SevenNet-l3i5 (machine-learned potential) gives a nanosheet of BiSbOS2 an E_form of -0.59 eV/atom.

GGA-PBEsol predicts that the (001) surface of orthorhombic InS in Pnnm (3.9 Å film) has an IP of 5.57 eV.

GGA-PBE gives Zr on the Sn site (Zr_Sn) (site 1 of 2) in a sheet of Sn3Se2S4 (substituted fraction x = 1/12) an electron affinity χ of 5.52 eV.

GGA-PBEsol predicts that the (100) surface of SnSi2Ge3 in I-4m2 (8.2 Å film, hydrogen-capped) has an electron affinity χ of 3.58 eV.

GGA-PBE gives P on the S site (P_S) in tetrapalladium sulfide in P-421c (substituted fraction x = 1/8) a density of states within about 0.4 eV of the Fermi energy of 0.614 states/eV per atom.

TPSS predicts that a (1 0 0)-oriented delta-zinc(II) chloride surface (9.6 Å thin film) has an IP of 7.17 eV.

MS2 predicts that Sb on the Pt site (Sb_Pt) in PtTe in R-3m (substituted fraction x = 1/14) has a density of states within about 0.4 eV of the Fermi energy of 0.465 states/eV per atom.

GGA-PBEsol gives ordered IrGe0.25Si0.75 in Pmc21 (remark: doubtful) a density of states within about 0.4 eV of the Fermi energy of 0.416 states/eV per atom.